Compound & System & Theory & Remark & Result \\
\hline
cyclo-C(CH2CH3)(SiH)CHCHCHCH/CoSi2(110) (Co/Si termination) & - & rev-vdW-DF2 & - & net Bader charge on the adsorbate -0.86 e; work function change on adsorption (one adsorbate per 1.21 nm²) -0.61 eV; highest harmonic wavenumber of the adsorbate 3086 cm-1 \\
Mo(CO)6 adsorbed on Ge(100)-(2×1), with one OH and one H on each dimer, and every OH on the same side of the row & coverage 0.78 per nm², intact & r2SCAN+rVV10 & - & net Bader charge on the adsorbate -0.05 e; vacuum level shift on adsorption -0.01 eV \\
SiF3(ads) on Rh(100) & - & rev-vdW-DF2 & - & net Bader charge on the adsorbate 0.11 e; work function change on adsorption (one adsorbate per 1.16 nm²) 0.57 eV; highest harmonic wavenumber of the adsorbate 859 cm-1 \\
ZnEt2 adsorbed on clean NiO(100) & associative (non-dissociative) adsorption at 0.73 nm⁻² & r2SCAN+rVV10 & no Hubbard U & net Bader charge on the adsorbate 0.06 e; vacuum level shift on adsorption -0.07 eV; magnitude of the adsorbate's Hirshfeld spin moment 0.01 μB \\
IrCl(CO) adsorbed on Si-terminated IrSi(011) (axes b < a < c) precovered with 2.5 Cl per nm² & 1.57 nm² cell & rev-vdW-DF2 & an adsorbed state may be short-lived & net Bader charge on the adsorbate -0.69 e; work function change on adsorption 0.15 eV; highest harmonic wavenumber of the adsorbate 2006 cm-1 \\
SiI2 adsorbate on delta-Ni2Si(100) indexed with b < a < c, Ni termination, precovered with Si at 13.4 nm⁻² & 1.05 nm² surface supercell & rev-vdW-DF2 & the surface itself rearranges & net Bader charge on the adsorbate -0.19 e; work function change on adsorption 0.06 eV; highest harmonic wavenumber of the adsorbate 333 cm-1 \\
cyclo-CH2CH2CH2CHCHCH adsorbed on Ir(100) & - & rev-vdW-DF2 & - & net Bader charge on the adsorbate -0.07 e; work function change on adsorption (one adsorbate per 1.19 nm²) -0.93 eV; highest harmonic wavenumber of the adsorbate 2968 cm-1 \\
PF surface species on a Ni2Al3(10-11) slab with aluminum termination & - & rev-vdW-DF2 & - & net Bader charge on the adsorbate -1.57 e; work function change on adsorption (one adsorbate per 1.21 nm²) 0.45 eV; highest harmonic wavenumber of the adsorbate 665 cm-1 \\
Cu(CF2C(O)CHC(CF3)O)(cod) adsorbed on Al/Cu-terminated η2-CuAl(001) (axes b < c < a) & cod: 1,5-cyclooctadiene & rev-vdW-DF2 & - & net Bader charge on the adsorbate -2.42 e; work function change on adsorption (one adsorbate per 1.48 nm²) -0.05 eV; highest harmonic wavenumber of the adsorbate 3080 cm-1 \\
GaMe3 adsorbed on bare rutile GeO2(110) & associative (non-dissociative) adsorption at 0.93 nm⁻² & r2SCAN+rVV10 & at best metastable, as a reacted form is lower in r2SCAN+rVV10 & net Bader charge on the adsorbate 0.13 e; vacuum level shift on adsorption -0.09 eV \\
O2 adsorbed on GaN(10-10), with one OH on each top Ga and one H on each top N & coverage 1.01 per nm², intact & r2SCAN+rVV10 & - & net Bader charge on the adsorbate -0.01 e; vacuum level shift on adsorption -0.05 eV; magnitude of the adsorbate's Hirshfeld spin moment 1.97 μB \\
atomic Cl adsorbed on Ru/Si-terminated CsCl-type RuSi(110) precovered with 3.1 Cl per nm² & 0.97 nm² surface supercell & rev-vdW-DF2 & - & net Bader charge on the adsorbate -0.53 e; work function change on adsorption -0.08 eV; highest harmonic wavenumber of the adsorbate 208 cm-1 \\
CH2CHCH adsorbed on Al/Ir-terminated IrAl(110) precovered with 3.9 Al per nm² & 1.02 nm² cell & rev-vdW-DF2 & - & net Bader charge on the adsorbate -1.43 e; work function change on adsorption 0.06 eV; highest harmonic wavenumber of the adsorbate 3043 cm-1 \\
CCCC(CF)O adsorbed on Al/Cu-terminated θ-CuAl2(101) & - & rev-vdW-DF2 & the surface itself rearranges & net Bader charge on the adsorbate -4.42 e; work function change on adsorption (one adsorbate per 1.41 nm²) 0.16 eV; highest harmonic wavenumber of the adsorbate 1334 cm-1 \\
Al(CH3)3 adsorbed on an Al/Ni-terminated NiAl(110) slab already carrying 1.2 iPr-dad per nm² & 1.64 nm² cell, iPr-dad: 1,4-diisopropyl-1,4-diazabutadiene & rev-vdW-DF2 & - & net Bader charge on the adsorbate -0.15 e; work function change on adsorption 0.26 eV; highest harmonic wavenumber of the adsorbate 3005 cm-1 \\
RuO4 on fluorinated rutile SnO2(110) (4.7 terminal F and 4.7 bridging F per nm²) & associative (non-dissociative) adsorption at 0.78 nm⁻² & r2SCAN+rVV10 & - & net Bader charge on the adsorbate 0.01 e; vacuum level shift on adsorption -0.08 eV \\
CF2 adsorbed on diamond(111), with one H on each top C atom & coverage 1.14 per nm², intact & r2SCAN+rVV10 & - & net Bader charge on the adsorbate -0.04 e; vacuum level shift on adsorption 0.04 eV \\
SiHCl2(ads) on TaSi2(10-12) with Si termination and a precoverage of 11.8 Si/nm² & 1.53 nm² surface supercell & rev-vdW-DF2 & - & net Bader charge on the adsorbate -0.13 e; work function change on adsorption -0.02 eV; highest harmonic wavenumber of the adsorbate 2165 cm-1 \\
HfCp(NH)Cl2 adsorbed on Hf/N-terminated HfN(100) & - & rev-vdW-DF2 & - & net Bader charge on the adsorbate -1.17 e; work function change on adsorption (one adsorbate per 1.03 nm²) 0.50 eV; highest harmonic wavenumber of the adsorbate 3437 cm-1 \\
MeOH adsorbed on bare amorphous Al2O3 & associative (non-dissociative) adsorption at 0.90 nm⁻² & r2SCAN+rVV10 & one small patch, and a learned potential made the glass; at best metastable, as a reacted form is lower in r2SCAN+rVV10 & net Bader charge on the adsorbate 0.00 e; vacuum level shift on adsorption -0.95 eV \\
RhCl(CO)2 on MnP-type RhSi(011) (axes b < a < c), Si termination, precovered with 7.6 Cl per nm² & 1.58 nm² surface supercell & rev-vdW-DF2 & the layer rearranges into a higher form than its reference, and a lower one may exist; an adsorbed state may be short-lived & net Bader charge on the adsorbate -1.17 e; work function change on adsorption 0.04 eV; highest harmonic wavenumber of the adsorbate 1917 cm-1 \\
Al/Ru-terminated RuAl(110) with adsorbed CH3CH(CH3)C(CH3)CH3 & - & rev-vdW-DF2 & some starts fell apart, so it may be short-lived & net Bader charge on the adsorbate -0.20 e; work function change on adsorption (one adsorbate per 1.01 nm²) -0.97 eV; highest harmonic wavenumber of the adsorbate 3029 cm-1 \\
N(CH3)2 adsorbed on (110)-oriented, Al/Co-terminated CoAl after predeposition of 14.3 Al atoms per nm² & 0.91 nm² surface supercell & rev-vdW-DF2 & - & net Bader charge on the adsorbate -0.87 e; work function change on adsorption -0.57 eV; highest harmonic wavenumber of the adsorbate 2989 cm-1 \\
Zn(C2H5)2 adsorbed on Ru(0001) precovered with 5.9 Cl per nm² & 1.02 nm² cell & rev-vdW-DF2 & an adsorbed state may be short-lived; only a state on top of the layer, and a chemisorbed one may have been missed & net Bader charge on the adsorbate 0.02 e; work function change on adsorption -0.07 eV; highest harmonic wavenumber of the adsorbate 2989 cm-1 \\
Co(Me-amd)2 adsorbed on Co/Si-terminated CoSi(100) precovered with 10.2 H per nm² & 1.56 nm² cell, Me-amd: N,N'-dimethylacetamidinate & rev-vdW-DF2 & - & net Bader charge on the adsorbate -0.93 e; work function change on adsorption -1.56 eV; highest harmonic wavenumber of the adsorbate 3076 cm-1 \\
OOH adsorbed on Mo(110) precovered with 4.5 N(CH3)2 per nm² & 1.12 nm² cell & rev-vdW-DF2 & - & net Bader charge on the adsorbate -0.80 e; work function change on adsorption 0.57 eV; highest harmonic wavenumber of the adsorbate 2487 cm-1 \\
MoO2Cl2 adsorbed on InP(100)-(2×2), ending in P dimers with one H each & associative (non-dissociative) adsorption at 0.72 nm⁻² & r2SCAN+rVV10 & - & net Bader charge on the adsorbate -0.41 e; vacuum level shift on adsorption 0.83 eV \\
iPrOH adsorbed on Si(100)-(2×1), with one F on each dimer atom & associative (non-dissociative) adsorption at 0.85 nm⁻² & r2SCAN+rVV10 & - & net Bader charge on the adsorbate 0.06 e; vacuum level shift on adsorption -0.82 eV \\
GaEt3 adsorbed on W(110), with half a layer of O in threefold hollows (2×1) & associative (non-dissociative) adsorption at 0.88 nm⁻² & r2SCAN+rVV10 & - & net Bader charge on the adsorbate 0.00 e; work function change on adsorption -0.29 eV \\
ZnEt2 adsorbed on bare IrO2(110) & coverage 0.83 per nm², intact & r2SCAN+rVV10 & the thin slab distorts; at best metastable, as a reacted form is lower in r2SCAN+rVV10 & net Bader charge on the adsorbate 0.40 e; work function change on adsorption -0.79 eV \\
I adatom on the Si-terminated (011) facet of PtSi, with lattice parameters b < a < c and 3.8 CH3 per nm² preadsorbed & 1.58 nm² surface supercell & rev-vdW-DF2 & - & net Bader charge on the adsorbate -0.45 e; work function change on adsorption 0.14 eV; highest harmonic wavenumber of the adsorbate 127 cm-1 \\
CF3/monoclinic HfO2(-111) adsorption system, bare surface & associative (non-dissociative) adsorption at 0.76 nm⁻² & r2SCAN+rVV10 & - & net Bader charge on the adsorbate 0.54 e; vacuum level shift on adsorption 0.11 eV; magnitude of the adsorbate's Hirshfeld spin moment 0.01 μB \\